{"compound": "Ge₇Si₃", "space_group": "R3m", "method": "DFT (PBE)", "remark": "doubtful", "mean electron effective mass [m_e]": 0.13}
{"compound": "Ga₃B₃N₄P₂", "space_group": "P3m1", "system": "at 1.5 GPa", "method": "rev-vdW-DF2", "change in volume [%]": -3.442}
{"compound": "MoWRh₃Co₃", "space_group": "P4̄m2", "method": "SevenNet-0 (machine-learned potential)", "bulk modulus [GPa]": 224}
{"compound": "TaMoIr₃Co₃", "space_group": "Pm", "method": "DFT (r2SCAN)", "net magnetic moment [μB/atom]": 0.36}